DFT results

[r2SCAN] Pd4P (space group Cmmm, orthorhombic): mass density = 10.09 g cm⁻³, energy relative to the most stable decomposition products = -1 meV atom⁻¹, crystal binding energy relative to isolated atoms = 4.38 eV/atom, N(EF) = 0.39 per eV per atom; vs experiment: Pd4P (amorphous): density 10.22 g/cm³
[HSE06 + spin-orbit coupling] ZnSTe (Te content 25%)/ZnSSe (Se content 68.75%) heterojunction, coherently strained to (001)-oriented ZnS0.5625Se0.4375: conduction band offset Ec(ZnS0.3125Se0.6875) − Ec(ZnS0.75Te0.25) = -0.0873 eV, valence band offset Ev(ZnS0.75Te0.25) − Ev(ZnS0.3125Se0.6875) = 0.346 eV, theoretical band gap of ZnS0.75Te0.25 = 2.30 eV, theoretical band gap of ZnS0.3125Se0.6875 = 2.56 eV
[r²SCAN with HSE06 band edges] Ir3Be/HfSiO4 stack (remark: a learned potential made the glass; doubtful): p-SBH = 3.89 eV
[r2SCAN] TaOs4Al3 (space group P4/mmm, tetragonal), partner: MgO(001): r²SCAN work of adhesion Wad with MgO(001) = 2.35 J/m²
[r²SCAN+rVV10] film of Pd(110) [Fm-3m] on MnIr(112) [P4/mmm]: ideal work of separation = 5.27 J/m², shortest nearest-neighbor distance across the interface = 2.66 Å, Φ(Pd) − Φ(MnIr) = 0.658 eV
[r²SCAN+rVV10] film of Au(100) [Fm-3m] on ZnGa2Se4(001) [I-4] (remark: this method failed a lab check: work of separation): ideal work of separation = 1.21 J/m²
[HSE06 with r²SCAN's spin-orbit shift] PtTe2 on WS2: theoretical band gap of WS2 = 2.04 eV, theoretical band gap of PtTe2 = 0.646 eV
[r2SCAN] ZnSbP (space group P4_12_12, tetragonal): in-plane strain for the best match to the Si(001) substrate without symmetry breaking = 0.7 %, minimum matching area on Si(001) within 2% lattice mismatch = 30 Å², epitaxial strain on Si(001) (best simple symmetry-preserving lattice match) = 0.7 %, misfit strain for the best simple lattice match to Si(001) = 0.7 %
[r²SCAN+rVV10] film of SrTiO3(100) [Pm-3m] on ZrO2(001) [P4_2/nmc]: ideal work of separation = 1.68 J/m², shortest nearest-neighbor distance across the interface = 1.92 Å, interface dipole barrier = -0.746 eV
[r²SCAN+rVV10 with HSE06 band edges] AlN(0001)B [P6_3mc] covered by Ho(0001) [P6_3/mmc], coincidence cell 2 (remark: this method failed a lab check: a barrier's change between two metals on one substrate; 4f levels left out): n-SBH = 2.00 eV, p-SBH = 3.64 eV
[r²SCAN+rVV10] film of Ag2GeO3(011) [P2_12_12_1] on MnF2(100) [P4_2/mnm]: ideal work of separation = 0.771 J/m², shortest nearest-neighbor distance across the interface = 2.07 Å, interface dipole barrier = -0.309 eV
[r²SCAN+rVV10] film of ZnWO4(010) [P2/c] on SiC2N4(100) [Pn-3m]: shortest nearest-neighbor distance across the interface = 1.71 Å
[r²SCAN+rVV10] two-layer FeOCl: W_sep = 0.224 J/m², interlayer shear stiffness = 18.5 GPa/nm, vertical separation Δz from the lower layer's top atom to the upper layer's bottom atom = 2.66 Å
[r²SCAN+rVV10 with HSE06 band edges] BeS(110) [F-43m] covered by Ir(110) [Fm-3m] (remark: this method failed a lab check: a barrier's change between two metals on one substrate): n-SBH = 1.89 eV, p-SBH = 2.19 eV
[r²SCAN+rVV10 with HSE06 band edges] GaGeTe/SbI3 van der Waals heterostructure (remark: this method failed a lab check: barrier for holes): valence band offset Ev(SbI3) − Ev(GaGeTe) = -1.12 eV
[r2SCAN] Nb5S4 (space group I4/m, tetragonal): net magnetic moment μ = 0.00 μ_B/atom
[r²SCAN+rVV10] film of Pt(110) [Fm-3m] on CoGa(110) [Pm-3m]: ideal work of separation = 4.13 J/m², shortest nearest-neighbor distance across the interface = 2.56 Å, Φ(Pt) − Φ(CoGa) = 0.392 eV
[r2SCAN] BeTe(001) contacted by Rh2Si: interfacial energy per unit area (γ_int) = 1.35 J/m²
[r²SCAN+rVV10 with HSE06 band edges] RbSmS2(10-11) [R-3m] on Sb2Se3(101) [Pnma] (remark: 4f levels left out): valence band offset Ev(RbSmS2) − Ev(Sb2Se3) = -0.736 eV, conduction band offset Ec(RbSmS2) − Ec(Sb2Se3) = 1.01 eV
[r2SCAN] MgHg2ZnS4 (space group Pmn2_1, orthorhombic): net magnetic moment μ = 0.00 μ_B/atom
[r2SCAN] rock-salt tantalum(III) nitride: shear modulus of elasticity = 117 GPa, E-modulus = 316 GPa; vs experiment: TaN (ε, P-62m): Young's modulus 575.65 GPa (293 K)
[r²SCAN+rVV10] film of BeTe(110) [F-43m] on Si(110) [Fd-3m]: ideal work of separation = 1.98 J/m², shortest nearest-neighbor distance across the interface = 2.20 Å, interface dipole barrier = -0.622 eV
[r2SCAN] HfTa4N3 (space group R-3m, rhombohedral): V/N = 12.9 Å3/atom
[r2SCAN] Mn2Fe3Si (space group R-3m, rhombohedral): theoretical E_gap = 0.00 eV
[r²SCAN+rVV10] film of YIr2(100) [Fd-3m] on AuSn(0001) [P6_3/mmc]: ideal work of separation = 3.25 J/m², shortest nearest-neighbor distance across the interface = 2.59 Å, Φ(YIr2) − Φ(AuSn) = -0.651 eV
[r²SCAN+rVV10 with HSE06 band edges] Fm-3m SrF2(110) on Aea2 Si2CN4(100): valence band offset Ev(SrF2) − Ev(Si2CN4) = -2.57 eV, conduction band offset Ec(SrF2) − Ec(Si2CN4) = 0.728 eV
[HSE06 + spin-orbit coupling] InGaAs (In content 50%)/AlAsSb (Sb content 31.25%) heterojunction, coherently strained to (001)-oriented AlAs: conduction band offset Ec(AlAs0.6875Sb0.3125) − Ec(In0.5Ga0.5As) = 0.432 eV, valence band offset Ev(In0.5Ga0.5As) − Ev(AlAs0.6875Sb0.3125) = 0.124 eV, theoretical band gap of In0.5Ga0.5As = 0.767 eV, theoretical band gap of AlAs0.6875Sb0.3125 = 1.32 eV
[r²SCAN+rVV10] film of Au(111) [Fm-3m] on ScAl3N4(010) [Cm] [wurtzite (11-20)]: shortest nearest-neighbor distance across the interface = 2.18 Å, interface dipole barrier = 1.47 eV
[r²SCAN+rVV10] Fm-3m PbSe(100) on Pbam PbZrO3(001): ideal work of separation = 1.15 J/m², shortest nearest-neighbor distance across the interface = 2.62 Å, interface dipole barrier = 0.530 eV
[r2SCAN] Sc5HfN5 (space group C2/m, monoclinic): shear modulus of elasticity = 146 GPa, E-modulus = 350 GPa
[r2SCAN] TiSi2 on InGaAs2(110): interfacial energy per unit area (γ_int) = 1.34 J/m²
[HSE06 + spin-orbit coupling] Al0.6875Ga0.3125N/AlN on AlN(10−10) (remark: this method failed a lab check: barrier for holes): valence band offset Ev(Al0.6875Ga0.3125N) − Ev(AlN) = 0.289 eV